Simulation summary

surface reaction CCO_ads → C2_ads + O_ads on single-crystal Mo(321) | r2SCAN+rVV10//rev-vdW-DF2 (remark: the same calculation in rev-vdW-DF2 missed its lab check) | activation energy from the adsorbed reactant: 0.30 eV
the reaction N2H4* → 2 NH2* on Ru(0001) precovered with 2.5 acac per nm², 1.59 nm² cell, acac: acetylacetonate | RPBE//rev-vdW-DF2 | activation energy from the adsorbed reactant: 0.55 eV | E_a,rev (from separately adsorbed products): 1.77 eV
reaction Rh(acac)(cod)* → Rh(CH3C(O)CHC(CH2)O)(cod)* + H* on Rh(111) precovered with 10.2 H per nm², 1.57 nm² cell, acac: acetylacetonate, cod: 1,5-cyclooctadiene | optB88-vdW//rev-vdW-DF2 (remark: the same calculation in rev-vdW-DF2 missed its lab check on clean surfaces' barriers) | activation energy from the adsorbed reactant: 0.69 eV | change in transition-state energy from the clean surface, with both energies relative to the gas: 0.46 eV